Simulation summary

r2SCAN+rVV10 predicts that TaN(11-20) [P-6m2] with a C15 MgCu₂(111) overlayer has a work of separation of 3.07 J/m², a shortest distance across the interface of 2.01 Å and a Φ(MgCu₂) − Φ(TaN) of -0.187 eV.
r2SCAN+rVV10 gives orthorhombic K₂S₃(110) with an orthorhombic Rb₂S₃(110) overlayer a work of separation of 0.582 J/m², a shortest distance across the interface of 3.17 Å and a potential step due to the interface dipole of -0.384 eV.
r2SCAN+rVV10 predicts that orthorhombic BaZnF₄(010) with a rock-salt LiF(100) overlayer has a work of separation of 0.536 J/m², a shortest distance across the interface of 1.93 Å and a potential step due to the interface dipole of -0.0460 eV.
r2SCAN+rVV10 predicts that Im-3m Li(110) on Pm-3m Sr3SnO(110) has a work of separation of 0.949 J/m², a shortest distance across the interface of 1.95 Å and a Φ(Li) − Φ(Sr₃SnO) of 1.47 eV.
r2SCAN+rVV10 gives Fm-3m KI(110) on P21/c HfO2(10-1) a work of separation of 0.632 J/m², a shortest distance across the interface of 2.65 Å and a potential step due to the interface dipole of 0.00760 eV.
r2SCAN+rVV10 gives tetragonal Ca₄Sb₂O(001) with a hexagonal GaN(10-10) overlayer a work of separation of 0.987 J/m², a shortest distance across the interface of 2.32 Å and a potential step due to the interface dipole of 0.528 eV.
r2SCAN+rVV10 gives hexagonal WC(11-20) with a tetragonal TaO₂(100) overlayer, lattice match 2 a work of separation of 2.65 J/m², a shortest distance across the interface of 2.04 Å and a Φ(TaO₂) − Φ(WC) of -0.564 eV.
r2SCAN+rVV10 gives cubic Si(110) with a tetragonal BiOF(001) overlayer, lattice match 2 a work of separation of 0.929 J/m², a shortest distance across the interface of 1.68 Å and a potential step due to the interface dipole of -1.43 eV.